Computed values

## HCOO adsorbed on (321)-oriented molybdenum after prior adsorption of 2.4 C₅H₅ groups per nm², in-plane cell area 1.67 nm²
rev-vdW-DF2 results
remark: this method missed its lab check on clean surfaces; the layer has a lower arrangement that the search missed; the clean surface's cell may differ in width
shift in adsorption energy vs. the clean surface (positive if weaker): 0.15 eV

## atomic H adsorbed on Ir(211) precovered with 1.6 (Cp) per nm², 1.82 nm² cell
r²SCAN+rVV10//rev-vdW-DF2 results
remark: the same calculation in rev-vdW-DF2 missed its lab check on clean surfaces; the clean surface's cell may differ in width
shift in adsorption energy vs. the clean surface (positive if weaker): 0.02 eV